formula, space group, method, remark, energy relative to the Pmm2 phase [meV/atom]
tetragonal PZT 50/50, #99, DFT-r2SCAN, doubtful: it includes the strain energy of another functional's geometry, -9.02